First-principles data

crystal; symmetry; case; theory; remark; result
HZO (HfZrO4); Pc, No. 7; nearest-neighbor Si_{Hf}–Sr_{Hf} pair, polar orthorhombic phase, Hf and Zr in alternate (001) planes, charge -1, spin 1/2, about C1 symmetry, nucleus: Zr with 7 O at 2.05 to 2.27 Å, 2.27 Å from the atom with the most spin; HSE06; this charge is never the stable one; "⁹¹Zr nuclear quadrupole coupling constant (NQCC) -44.3 MHz; asymmetry parameter of the electric-field-gradient (EFG) tensor 0.13; net unpaired spin inside the atomic Voronoi polyhedron -0.012 electrons; s-orbital spin population in the atom's PAW sphere -0.002 electrons; p-orbital spin population in the atom's PAW sphere -0.001 electrons; d-orbital spin population in the atom's PAW sphere -0.008 electrons"
the gas-phase oxidative addition PtCl2(CO)2 + H2S → PtH(SH)Cl2(CO)2; -; -; ωB97X-D3(BJ); -; "Hirshfeld partial charge on the Pt atom of the first reactant 0.33 e; d(S–H) of the reacting bond in the second reactant 1.34 angstrom; Mayer bond order in reactant 2 of the S–H bond involved in the reaction 0.99; sulfur partial charge in reactant 2 (Hirshfeld scheme) -0.13 e"
amorphous In2O3; -; "In atom (bonded to 5 O; to 6 O without the defect; 2.31 Å from the defect) at an O vacancy (charge +2; the missing O was bonded to 3 In; nearest metals In at 2.3 Å, In at 2.4 Å, In at 3.3 Å, In at 3.4 Å and In at 4.0 Å)"; r2SCAN; "not checked against measurements; a learned potential made the glass; includes a lasting rearrangement of the glass; without the cell's charged background, about 0.2 eV higher per unit of positive charge; with the core hole its sign may differ"; "initial-state In 1s core-level binding energy shift relative to the In average in the defect-free film -0.19 eV; change in the atom's initial-state In 1s binding energy on introducing the defect 0.12 eV"
surface reaction of adsorbed SiH4 with adsorbed F, giving adsorbed SiH3 and HF, on Si-terminated tetragonal MoSi2(112) carrying 16.9 pre-adsorbed F per nm²; -; 1.24 nm² cell; rev-vdW-DF2; "this method missed its lab check on clean surfaces' barriers; the surface itself rearranges; the layer has a lower arrangement that the search missed; the layer rearranges into a lower form than its reference; may include a further rebuilding of the surface; the barrier may be too low, as DFT didn't follow the whole path"; barrier height from the separately adsorbed reactants 2.63 eV